Calculated properties

## (110) surface of germanium with every outermost atom terminated by a single hydrogen atom, etch step (*Ge)(*GeH)2Ge(NH2) + H2O(g) → (*Ge)(*GeH)Ge(NH2)(OH) + *GeH2 (H2O breaking the Ge-Ge chain bond), 1.36 nm² surface cell
r2SCAN+rVV10 results
d(Ge–O) of the new bond in the product: 1.81 Å
d(Ge–H) of the new bond in the product: 1.53 Å